Calculated properties

amorphous InGaZnO4 surface with 6.9 OH groups per nm², band of the bend of CH bonded to two C and O (mixed with the umbrella of CH3 bonded to C; 2 modes per cell) at the reacting site before the step O-AlMe(OiPr)* + H2O → O-Al(OH)(OiPr)* + CH4 (earlier: AlMe2(OiPr) monomer binds at O-H and loses Me as CH4), 1.2 nm² supercell; PBEsol (remark: not checked against measurements; one small patch, and a learned potential made the glass); infrared band strength per cell for out-of-plane polarisation 0.2 km/mol
monoclinic HfO2, calcium at the hafnium position adjacent to a fluorine interstitial (Ca_Hf–F_i), M_tot = 1 μ_B at q = -2, M_tot = 0 μ_B at q = -3, metastable state at q = -3; r2SCAN (remark: one charge is never the lowest (negative U); from an extrapolated curve; such barriers missed their lab check, and real ones can be far lower); electron capture barrier from Marcus theory (initial charge state -2) 0.38 eV
rutile (TiO2), palladium at the titanium position (PdTi), charge state 0; r2SCAN; q_Bader(O) averaged over 6 atoms 2.0 Å from the defect center -1.03 e; q_Bader(Ti) averaged over 2 atoms 3.0 Å from the defect center 2.34 e; q_Bader(O) averaged over 4 atoms 3.5 Å from the defect center -1.17 e; q_Bader(O) averaged over 3 atoms 3.6 Å from the defect center -1.17 e; q_Bader(Ti) averaged over 2 atoms 3.6 Å from the defect center 2.33 e
the aqueous cleavage of the Si-N bond of Si(OH)3-NHSi(CH3)3 (a cluster model of SiCN) by water (helped by H3PO4), 3 further explicit waters, etchant at 1 mol/L, associative path; r2SCAN-D4/SMD//B3LYP-D4 (remark: this method missed its lab check; in ωB97M-V/SMD it lies below a neighboring minimum, so is no barrier from that side); Gibbs free energy of the second transition state (H transfer) relative to the separated reactants at 25 °C 5.2 kJ mol⁻¹
polar o-Hf0.5Zr0.5O2 co-doped with cation-site La (3.12%) and anion-site H (1.56%), σ = 0, one Zr16Hf15LaO63H SQS supercell, coherent polarization reversal with polar/spacer layer exchange; r2SCAN (remark: not checked against measurements); energy offset of the reversed-polarization state from the starting state, without dopant migration 14.1 meV per formula unit; half the switched polarization along c 49.7 μC/cm²
NO at the Se site of a free-standing CdI2-type (1T) PtSe2 monolayer; rev-vdW-DF2 (remark: depends on the cell's size; a lower bound, as the guest's own compounds aren't counted; not checked against measurements); formation energy in the neutral charge state in the Pt-rich limit, with N and O referenced to gas-phase N2 and O2, respectively 0.73 eV; formation energy in the neutral charge state in the Se-rich limit, with N and O referenced to gas-phase N2 and O2, respectively 1.17 eV
hydroxylated m-ZrO2(-111) (4.5 bridging OH nm⁻²), reaction O-Zr(OMe)3* + H2O → O-Zr(OH)(OMe)2* + MeOH (co-reactant's ligand exchange; following O-H* + Zr(OMe)4 → O-Zr(OMe)3* + MeOH; the grafted Zr is bonded to two O of the surface), 1.33 nm² surface cell; RPBE//r2SCAN+rVV10 (remark: r2SCAN+rVV10 missed its lab check on barriers; a higher saddle may lie on the way; the barrier may be largely the molecule's release from another site); intrinsic activation energy (adsorbed state to transition state) 0.81 eV; E(TS) − E(separated reactants) 0.33 eV; activation barrier for the reverse reaction, starting from the adsorbed products 0.29 eV; largest energy rise from any state to any later state along the reaction coordinate, including product desorption 0.81 eV
OH on Cp-precovered Ir(211) (1.6 Cp/nm²), 1.82 nm² surface supercell; r2SCAN+rVV10//rev-vdW-DF2 (remark: the same calculation in rev-vdW-DF2 missed its lab check on clean surfaces); formation energy w.r.t. H2O(g) + H2(g) -0.71 eV
O-vacancy defect close to the Al2O3-on-In0.5Ga0.5As(001) interface (In0.5Ga0.5As termination: As), 4.6 Å into the amorphous Al2O3 from interface 2, the lower As-terminated (001) face of In0.5Ga0.5As against Al2O3, at a site bonded to 3 Al; HSE06 (remark: one site in one model; shallow levels aren't counted); lowest-energy charge state over the entire In0.5Ga0.5As bandgap 0.00 e
5-fold site on the CrF3(01-12) surface, reaction Cr(CH3)2* + F* + Al(CH3)3(g) → Cr(CH3)3* + AlF(CH3)2(g) at a top Cr atom (originally bonded to 5 F), surface unit cell of 1.27 nm²; r2SCAN+rVV10 (remark: not checked against measurements; a state may be metastable; includes a rearrangement of the surface); energy of reaction for ligand uptake 1.35 eV
beta-Si3N4, phosphorus at the silicon position (PSi), charge state -3, P relaxed off-center, resembling an interstitial–vacancy pair; r2SCAN; smallest eigenvalue of the on-site force-constant matrix of P 11.0 eV/Å²; intermediate principal on-site spring constant k_mid of phosphorus 18.0 eV/Å²; on-site spring constant k_max of phosphorus in the direction of greatest stiffness 27.5 eV/Å²
bare InP(110) following iodine adsorption, 1.4 × 10¹⁴ cm⁻² I added, reaction I(g) → I(surface), surface unit cell of 1.47 nm²; HSE06//r2SCAN+rVV10 (remark: r2SCAN+rVV10 missed its lab check on metals); avg. reaction energy, zero to current coverage -1.97 eV
Be-Ti co-doped wurtzite GaN with 8.33% Be and 8.33% Ti on the cation sites, stress-free, single Ga40Be4Ti4N48 special quasirandom structure, lowest-barrier path found without constraints for polarization reversal in 48 formula units; PBEsol (remark: not checked against measurements); barrier height for polarization switching 95.3 meV per formula unit
wurtzite GaN in P63mc, boron at the gallium position adjacent to beryllium at the gallium position (BGa–BeGa), charge 0, spin 1/2, about Cs symmetry, nucleus: N with 1 B at 1.67 Å and 3 Ga at 1.98 to 2.00 Å, 2.51 Å from the atom with the most spin; DD-PBE0 on HSE06 geometries; isotropic hyperfine parameter A_iso of ¹⁴N 16.5 MHz; ¹⁴N dipolar HFCC A_dip (A∥ = A_iso + 2A_dip) 4.78 MHz; C_Q(¹⁴N) 1.07 MHz; spin-up minus spin-down electron count in the atom's Voronoi cell 0.090 electrons
short-circuited Ru(0001)/Hf0.5Zr0.5O2(111)/Ru(0001) capacitor with a polar Pca2_1 film, 6 cation planes thick, ordered alloy, hcp Ru strained to fit the film, abrupt single-domain model, polarization counted from cubic fluorite, with V in place of all the outermost cations and 1/2 O added for each outermost cation at its top interface, polarized toward the top interface; LDA on r2SCAN+rVV10 geometries (remark: not checked against measurements; sensitive to spin; the film became distorted at an interface); internal electric field along the film normal (positive along the polarization) 5.0 MV/cm
amorphous ternary oxide containing gallium and zinc in a mole ratio of 1 to 5, O atom (bonded to 1 Ga and 3 Zn; 3.31 Å from the defect) at an O vacancy (charge +2; the missing O was bonded to 4 Zn; nearest metals Zn at 2.1 Å, Zn at 2.4 Å, Zn at 2.5 Å, Zn at 2.5 Å and Zn at 3.0 Å); HSE06 on r2SCAN geometries (remark: such values missed their lab check; a learned potential made the glass; the sign means little, as η is near 1); ¹⁷O quadrupolar coupling constant C_Q 2.45 MHz
interstitial-type O defect near the boundary of non-crystalline Al2O3 on non-crystalline SiO2, 4.7 Å into amorphous Al2O3 from interface 1, bonded to 2 Al + 1 O at charge +1 and to 3 Al at charge -2, E_F at the VBM of amorphous Al2O3, vs O2 molecules; r2SCAN (remark: one site in one model; includes a wider rearrangement of the stack; not checked against measurements); ΔH_f (q = 0) 0.38 eV
Pt2Al3 in P-3m1, free-standing 1.06 nm thick (01-12) film, 15-monolayer film, J ∥ [01-1-1], 300 K; PBEsol on rescaled r2SCAN geometries (remark: not checked against measurements); Sharvin conductance per unit width 3.36 G₀/nm; ballistic conductance per unit area 0.247 ×10¹⁵ S/m²; per-area ballistic conductance ratio (G/A)/(G/A)_bulk 0.553; σ/σ_bulk (same constant τ) 0.280
Si-doped monoclinic Hf0.75Zr0.25O2 (P21/c) with 3.12% of cation sites substituted, fully relaxed, single Hf23Zr8SiO64 SQS; r2SCAN+rVV10 (remark: not checked against measurements); ΔE vs. Pca2_1 -39.2 meV per formula unit
clean In0.5Ga0.5As(110) surface, etch step CH3F(g) → CH3 (on 1 As) + F (on 1 Ga) (CH3F breaking its C-F bond), 1.46 nm² supercell; rev-vdW-DF2//r2SCAN+rVV10 (remark: not checked against measurements; the alloy is an ordered stand-in); barrier height ΔE‡ above the adsorbed pre-reaction complex 0.64 eV; ΔE‡ measured from the separated reactants 0.28 eV; reverse barrier height 1.64 eV
initially bare Si(100), with buckled dimers (p(2×2)), then modified (added HBr: 5.1 per nm²), recoil ejection of SiH2 from the surface, kick along the outward normal to the group SiH2 as a whole, which has 2 Si-Si bonds to the surface and whose Si lies 2.05 Å below the highest atom, 1.18 nm² cell at 0 K, one trajectory after a recoil of 6.18 eV; r2SCAN molecular dynamics; instantaneous restoring force experienced by the SiH2 moiety at time 8.63 fs 3.14 eV/Å; instantaneous restoring force experienced by the SiH2 moiety at time 18.73 fs 3.67 eV/Å; instantaneous restoring force experienced by the SiH2 moiety at time 31.42 fs 3.17 eV/Å; instantaneous restoring force experienced by the SiH2 moiety at time 48.87 fs 1.08 eV/Å; instantaneous restoring force experienced by the SiH2 moiety at time 75.27 fs 0.15 eV/Å; instantaneous restoring force experienced by the SiH2 moiety at time 106.07 fs 0.16 eV/Å
(010)-oriented β-Ga2O3 with a hydroxylated surface, 5.8 terminal and 5.8 bridge-bonded OH per nm², reaction O-GaCl2* + H2O → O-GaCl(OH)* + HCl (co-reactant's ligand exchange; following O-H* + GaCl3 → O-GaCl2* + HCl; the grafted Ga is bonded to one O and two OH of the surface), surface cell area 1.37 nm²; transition-state theory on ωB97M-V//r2SCAN+rVV10 (remark: r2SCAN+rVV10 missed its lab check on barriers; the barrier may be largely the molecule's release from another site; the saddle may be that of another motion); log k (base 10, s⁻¹) referenced to the adsorbed state, T = 400 °C 1.8
amorphous ternary oxide containing gallium and zinc in a mole ratio of 5 to 1, Ga atom (neighbours O at 1.89, 1.91, 1.93 and 2.09 Å; H at 1.62 Å; nearest metal Ga at 3.08 Å; 1.62 Å from the defect) at interstitial H (charge -1; as H on metal; nearest metals Ga at 1.6 Å, Ga at 2.3 Å, Ga at 2.8 Å, Ga at 2.9 Å and Zn at 3.0 Å); r2SCAN ΔSCF (remark: not checked against measurements; a learned potential made the glass; usually not the lowest form at this charge; without the cell's charged background, about 0.2 eV higher per unit of positive charge); Ga 2p chemical shift in binding energy, referenced to the average of all Ga sites in the defect-free film -0.42 eV
gaseous TiOF2, name: difluorooxotitanium; G0W0@ωB97X-D3(BJ)//ωB97X-D3(BJ) (remark: not checked against measurements); ionization energy of occupied level 7, counted from the highest, degenerate levels grouped 28.1 eV; ionization energy of occupied level 8, counted from the highest, degenerate levels grouped 35.9 eV
amorphous mixed oxide of indium, gallium and zinc in the atomic proportions 2:3:1, Ga atom (neighbours O at 1.84, 1.86, 1.87 and 1.94 Å; H at 1.89 Å; nearest metal In at 3.02 Å; 1.89 Å from the defect) at interstitial H (charge -1; as H on metal; nearest metals Ga at 1.9 Å, Ga at 2.0 Å, In at 2.0 Å, Zn at 2.6 Å and In at 3.3 Å); r2SCAN (remark: not checked against measurements; a learned potential made the glass; usually not the lowest form at this charge; without the cell's charged background, about 0.2 eV higher per unit of positive charge; with the core hole its sign may differ); initial-state contribution to the Ga 1s binding energy shift from the average over Ga atoms in the defect-free film 0.22 eV; change in the atom's initial-state Ga 1s binding energy on introducing the defect -0.08 eV
the reaction Mo((CH3)3CN)2Cl2* → Mo((CH3)3CN)2Cl* + Cl* on Mo(110) precovered with 2.3 (CH3)3CN per nm², 1.75 nm² cell; RPBE//rev-vdW-DF2 (remark: the saddle has no imaginary mode on a rigid slab; the top lies below the separated reactants or products); transition-state energy referenced to the vapor-phase reactant 1.60 eV
(101)-oriented alpha-cristobalite SiO2 with 4.9 Q3 Si-OH surface sites per nm², band of the Si-O stretch of OH bonded to Si (mixed with the motion of the slab's own bonds; the lower in wavenumber of 2 such; 2 modes per cell) at the reacting site after the step O-H* + SiMe3(NC4H8) → O-SiMe2(NC4H8)* + CH4, 1.6 nm² supercell; rev-vdW-DF2 (remark: such values missed their lab check in r2SCAN+rVV10; the product may have lower forms); intensity-weighted band centre (harmonic) 884 cm⁻¹
wurtzite AlN in P63mc, Sb on N's site, charge +1, spin 1/2, about C3v symmetry, nucleus: Al with 4 N at 1.87 to 2.12 Å, 1 Sb at 2.55 Å and 3 Al at 2.61 Å, 2.55 Å from the atom with the most spin; PBEsol on HSE06 geometries; quadrupole coupling constant C_Q(²⁷Al) 12.3 MHz; spin-up minus spin-down electron count in the atom's Voronoi cell 0.080 electrons
gaseous AlF, name: aluminium monofluoride; binary-encounter-Bethe (BEB) theory on G0W0 levels//ωB97X-D3(BJ) (remark: not checked against measurements); ⟨σ_ion v⟩ for Maxwellian electrons at kT_e = 2 eV 2.1e-16 m³/s; ⟨σ_ion v⟩ for Maxwellian electrons at kT_e = 3 eV 1.5e-15 m³/s; ⟨σ_ion v⟩ for Maxwellian electrons at kT_e = 5 eV 8e-15 m³/s; ⟨σ_ion v⟩ for Maxwellian electrons at kT_e = 10 eV 3.5e-14 m³/s
clean p(2×2)-reconstructed Ge(100) surface with asymmetric (buckled) dimers after uptake of 12.5 I atoms/nm², reaction HI(g) → I(surface) + 1/2 H2(g), surface unit cell of 1.28 nm²; rev-vdW-DF2//r2SCAN+rVV10 (remark: r2SCAN+rVV10 missed its lab check on metals; a lower structure may exist; a rebuilt layer, which a real surface needn't reach); avg. reaction energy, zero to current coverage -0.96 eV
HfC in Fm-3m, antimony at the hafnium position (SbHf), rich limits from the elemental reference phases or the onset of spontaneous vacancy formation, neglecting secondary compound phases; PBEsol on r2SCAN geometries (remark: not checked against measurements); defect formation energy of dissolved Sb, Hf-rich chemical potentials, bulk Sb reference 5.91 eV; defect formation energy of dissolved Sb, C-rich chemical potentials, bulk Sb reference 4.69 eV
aqueous [NbO(C2H3O2)(C2H4O2)(OH)2(H2O)], distorted octahedral, singlet, ligand bound by 2 carboxyl O, protonated at carboxyl O; ligand, in any protonation state: acetate; B3LYP-D4/C-PCM with no outer waters; largest harmonic vibrational wave number ν̃ 3797 cm⁻¹